{"formula": "Rb2MnVF6", "sg": "Fm-3m", "xc": "GGA-PBE", "maximum on-site magnetic moment [Bohr magnetons]": 4.16, "μ_0M_s [T]": 0.15, "energetic preference for ferromagnetism over the lowest-lying alternative ordering [meV per magnetic atom]": -27}
{"formula": "(NH4)2ReCl6", "sg": "Fm-3m", "xc": "r2SCAN+rVV10", "maximum on-site magnetic moment [Bohr magnetons]": 1.81, "μ_0M_s [T]": 0.00, "energetic preference for ferromagnetism over the lowest-lying alternative ordering [meV per magnetic atom]": -17}
{"formula": "Ca4VO5", "sg": "C2/m, #12", "xc": "r2SCAN+U", "maximum on-site magnetic moment [Bohr magnetons]": 2.28, "μ_0M_s [T]": 0.00, "energetic preference for ferromagnetism over the lowest-lying alternative ordering [meV per magnetic atom]": -52}
{"formula": "CsCr2F6", "sg": "C2/m, #12", "xc": "PBE+U", "maximum on-site magnetic moment [Bohr magnetons]": 3.12, "μ_0M_s [T]": 0.53, "energetic preference for ferromagnetism over the lowest-lying alternative ordering [meV per magnetic atom]": 1}